Calculated properties

| Compound | Symmetry | Case | Functional | Remark | Result |
|---|---|---|---|---|---|
| hexagonal GaZr2N | #194 | - | r2SCAN+rVV10 | - | magnetization M 0.0 Bohr magnetons per atom |
| (221) CsCl-type FeSi surface | - | nonmagnetic calculation | PBEsol | - | γ_surf 2.5 J m-2 |
| NaWO3 | Im-3 | (301) surface | r²SCAN | - | γ_surf 1.2 J m-2 |
| Cu4CdZnGe2O8 | P2/c | - | r²SCAN | - | mass per unit volume 6.27 g/cm3; formation energy with respect to competing phases 34 meV per atom; crystal binding energy relative to isolated atoms 4.26 eV per atom |
| Sr2Sb2O7 | Fd-3m | - | r²SCAN | - | mass per unit volume 5.93 g/cm3; formation energy with respect to competing phases 82 meV per atom; crystal binding energy relative to isolated atoms 4.85 eV per atom; total DOS at the Fermi energy 0.11 per eV per atom |
| Ag14Sb12O37 | R3 | element: Ag, temperature: 600, vacancies: 0 | PET-MAD corrected by r2SCAN, by classical dynamics | - | log Ag tracer diffusivity (or upper bound) in the defect-free crystal at 600 K -5.19 log₁₀ of cm²/s; log₁₀ of the MD-simulated 600 K Ag ionic conductivity σ (defect-free lattice, DFT-corrected machine-learning potential, may be an upper limit) -0.15 S/cm; E_a for Ag diffusion (perfect lattice, DFT-corrected MLIP-MD) 0.13 eV |
| Zr7C6O2 | P-3m1 | - | r²SCAN | - | magnetization M 0.0 Bohr magnetons per atom |
| cubic BiPm3O6 | #206 | - | r²SCAN | - | atomic volume 17 Å³/atom |
| BaMn4O8 | I4/m | (211) surface | r²SCAN | - | γ_surf 0.9 J m-2 |
| trigonal CdPb3I8 | #156 | - | HSE06 | - | calculated band gap 1.9 eV |
| orthorhombic In2SrS4 | #70 | - | DD-RSH-CAM with spin-orbit coupling | - | calculated band gap 3.8 eV |
| SrLa2ZnO5 | I4/mcm | ion: O, by: vacancy, directions: 3 | r2SCAN (on a learned potential's structures, which DFT didn't relax again where its forces were small, with any size correction from that potential's own relaxations) | here with no correction for the supercell's size | 3D O vacancy migration barrier 0.85 eV |
| NdBi11SbOSe7 | Cm | - | r²SCAN | - | mass per unit volume 7.89 g/cm3; formation energy with respect to competing phases 84 meV per atom; total DOS at the Fermi energy 0.15 per eV per atom |
| Cu3Au-type Pt3V | - | - | r2SCAN, for its lowest face | - | specific surface energy 1.93 J m-2; work function Φ 5.15 eV |
| monoclinic TcZn16P7N24 | #6 | - | r2SCANh | - | calculated band gap 1.5 eV |
| tetragonal RuMg2F6 | #136 | - | HSE06 | - | calculated minimum direct band gap 4.12 eV; calculated E_gap with SO coupling 3.98 eV |